We ran r2SCAN meta-GGA on monoclinic vanadium dioxyfluoride [Cc] and found that its me* (⊥ bc) is 1.2 m₀ and its electron effective mass along the b axis is 4.8 m₀. When monoclinic NH4PO2N2H4 [P21/c] is calculated with r2SCAN+rVV10, the EFG tensor eigenvalue Vzz for P is -1.92 ×10²¹ V/m² and the asymmetry parameter of the electric field gradient at P is 0.57. We ran r2SCAN meta-GGA on Ni2MnGa [I4/mmm] and found that its elastic constant C11 is 256 GPa, its elastic constant C12 is 75.1 GPa, its elastic constant C13 is 159 GPa, its elastic constant C33 is 204 GPa, its elastic constant C44 is 123 GPa and its elastic constant C66 is 84.5 GPa. We ran r2SCAN meta-GGA on Hg3Se2F2 [I213] and found that its EFG tensor eigenvalue Vzz for Se is -4.30 ×10²¹ V/m², its asymmetry parameter of the electric field gradient at Se is 0.00, its EFG tensor eigenvalue Vzz for F is -3.54 ×10²¹ V/m² and its asymmetry parameter of the electric field gradient at F is 0.00. When cubic CrMnNiGa [F-43m] is calculated with r2SCAN meta-GGA, the interband contribution to ε2 at 0.5 eV is 29, the interband contribution to ε2 at 0.75 eV is 16, the interband contribution to ε2 at 1 eV is 13, the interband contribution to ε2 at 1.25 eV is 16, the interband contribution to ε2 at 1.5 eV is 25 and the interband contribution to ε2 at 2 eV is 16. When tetragonal NbRu2Au [P4/mmm] is calculated with r2SCAN meta-GGA, the interband contribution to ε2 at 3 eV is 32 and the interband contribution to ε2 at 5 eV is 7.8. When Ni6Pt5Ga [Immm] is calculated with r2SCAN meta-GGA, the Drude plasma frequency is 4.52 eV, the root mean square (RMS) electron velocity on the Fermi surface is 3.09 ×10⁵ m/s, the product of resistivity and mean free path is 10.4 ×10⁻¹⁶ Ω m², the smallest intraband plasma frequency is 4.40 eV, the highest plasma frequency ωp in any direction is 4.62 eV and the ρλ along the most favorable axis is 9.28 ×10⁻¹⁶ Ω m². We ran r2SCAN meta-GGA on orthorhombic Tm3Pt2Ga9 [Immm] and found that its Drude plasma frequency is 4.14 eV, its root mean square (RMS) electron velocity on the Fermi surface is 6.57 ×10⁵ m/s, its product of resistivity and mean free path is 20.3 ×10⁻¹⁶ Ω m², its smallest intraband plasma frequency is 2.88 eV, its highest plasma frequency ωp in any direction is 4.71 eV and its ρλ along the most favorable axis is 15.5 ×10⁻¹⁶ Ω m². When trigonal BaEu(OH)2Cl2 [P3m1] is calculated with r2SCAN meta-GGA, the 2p orbital population per O atom (occupied states) is 5.0, the O 2p-band center vs. VBM (occupied states) is -6.04 eV, the 1s orbital population per H atom (occupied states) is 0.3, the H 1s-band center vs. VBM (occupied states) is -8.77 eV, the 3p orbital population per Cl atom (occupied states) is 5.6 and the Cl 3p-band center vs. VBM (occupied states) is -5.92 eV. We ran r2SCAN meta-GGA on hexagonal BiPt3O8 [P63mc] and found that its G-modulus is 40.4 GPa, its tensile modulus is 107 GPa, its negative ratio of transverse to axial strain is 0.32, its density is 9.43 g/cm³, its bulk modulus under hydrostatic loading is 79.7 GPa and its universal elastic anisotropy (AU) is 1.4. When orthorhombic TiTaNi [Fmmm] is calculated with r2SCAN meta-GGA, the unscreened free-electron (Drude) plasma energy is 3.44 eV, the minimum Drude plasma frequency over polarization directions is 3.28 eV, the lowest volume plasmon energy Ep is 10.12 eV, the localised surface plasmon Q factor (−ε1/ε2) for 633 nm light is 0.27, the αs (opaque sample) is 36 % and the visible light transmittance of a 10 nm film is 19 %. We ran r2SCAN meta-GGA on hexagonal SrRh2Ga9 [P6/mmm] and found that its elastic constant C11 is 161 GPa, its elastic constant C12 is 82.0 GPa, its elastic constant C13 is 45.3 GPa, its elastic constant C33 is 113 GPa and its elastic constant C44 is 48.7 GPa.